Calculations on RuCoGaAl in P4mm with SevenNet-0 (machine-learned potential) yield an elastic modulus C44 of 72.72 GPa, a Voigt-Reuss-Hill Poisson ratio ν_VRH of 0.364, a longitudinal wave velocity of the polycrystalline aggregate of 5.775 km/s, a transverse wave speed c_T in a polycrystalline solid of 2.670 km/s and a θ_D from elastic constants of 382.5 K.
With LDA, we obtain for a neutral vacant indium site (site 3 of 3) in In3AlO6 in R3 (40-atom host supercell, chemical potentials taken from the elemental phases) a formation energy E_f of 8.93 eV.
With SevenNet-0 (machine-learned potential), we obtain for Al4BSbAs4 in Imm2 a V/N of 22.3 Å³/atom.
With SevenNet-l3i5 (machine-learned potential), we obtain for Si6SnC5 in P31m a V/N of 13.0 Å³/atom.